Calculated properties

AlHfSr2O6 (#225), neutral missing Al atom (VAl), 40-atom cell, chemical potentials of the pure elements | HSE (remark: doubtful: it includes the strain energy of another functional's geometry) | defect formation energy 16.12 eV